DFT results

At the PBEsol+DMFT level, CoPt$_3$Rh$_2$ (#65) shows a maximum long-time d-shell magnetic moment in the paramagnetic phase of 1.466 Bohr magnetons, an instantaneous d-shell moment (maximum over sites) of 1.875 Bohr magnetons and a quasi-particle mass in units of the bare band mass of 2.053.
According to PBEsol+DMFT, FeMn (#221) has a maximum long-time d-shell magnetic moment in the paramagnetic phase of 1.980 Bohr magnetons and an instantaneous d-shell moment (maximum over sites) of 2.683 Bohr magnetons.
At the PBEsol+DMFT level, Co$_{10}$CuPd (#187) (2/2 superlattice) shows a maximum long-time d-shell magnetic moment in the paramagnetic phase of 0.946 Bohr magnetons, an instantaneous d-shell moment (maximum over sites) of 1.665 Bohr magnetons and a quasi-particle mass in units of the bare band mass of 2.149.
According to PBEsol+DMFT, HfMoO$_8$Ta$_2$ (#10) (2/2 superlattice) has a maximum long-time d-shell magnetic moment in the paramagnetic phase of 0.306 Bohr magnetons, an instantaneous d-shell moment (maximum over sites) of 1.642 Bohr magnetons and a quasi-particle mass in units of the bare band mass of 1.191.
According to PBEsol+DMFT, O$_4$RuW (#113) (2/2 superlattice) has a maximum long-time d-shell magnetic moment in the paramagnetic phase of 0.000 Bohr magnetons and an instantaneous d-shell moment (maximum over sites) of 1.242 Bohr magnetons.
At the PBEsol+DMFT level, AuGa$_2$PdZr$_2$ (#187) (1/1 superlattice) shows a maximum long-time d-shell magnetic moment in the paramagnetic phase of 0.028 Bohr magnetons, an instantaneous d-shell moment (maximum over sites) of 0.815 Bohr magnetons and a quasi-particle mass in units of the bare band mass of 1.005.
According to PBEsol+DMFT, FeNiRh$_2$Zr$_8$ (#89) (1/1 superlattice) has a maximum long-time d-shell magnetic moment in the paramagnetic phase of 0.323 Bohr magnetons, an instantaneous d-shell moment (maximum over sites) of 1.791 Bohr magnetons and a quasi-particle mass in units of the bare band mass of 1.071.
According to PBEsol+DMFT, ZrTiTe2 (P-6m2) (1 + 1 superlattice) has a maximum long-time d-shell magnetic moment in the paramagnetic phase of 0.095 Bohr magnetons, an instantaneous d-shell moment (maximum over sites) of 1.711 Bohr magnetons and a quasi-particle mass in units of the bare band mass of 1.147.
According to PBEsol+DMFT, 1T-niobium disulphide (#164) has a maximum long-time d-shell magnetic moment in the paramagnetic phase of 0.157 Bohr magnetons, an instantaneous d-shell moment (maximum over sites) of 1.675 Bohr magnetons and a quasi-particle mass in units of the bare band mass of 1.113.
According to PBEsol+DMFT, BaCo$_2$Ga$_2$ (#139) has a maximum long-time d-shell magnetic moment in the paramagnetic phase of 0.209 Bohr magnetons, an instantaneous d-shell moment (maximum over sites) of 1.427 Bohr magnetons and a quasi-particle mass in units of the bare band mass of 1.391.
At the PBEsol+DMFT level, NiSnSr (#12) shows a maximum long-time d-shell magnetic moment in the paramagnetic phase of 0.065 Bohr magnetons, an instantaneous d-shell moment (maximum over sites) of 0.931 Bohr magnetons and a quasi-particle mass in units of the bare band mass of 1.170.
At the PBEsol+DMFT level, HfZrFe7 (C2/m) (2 + 2 superlattice) shows a maximum long-time d-shell magnetic moment in the paramagnetic phase of 1.330 Bohr magnetons, an instantaneous d-shell moment (maximum over sites) of 2.164 Bohr magnetons and a quasi-particle mass in units of the bare band mass of 2.623.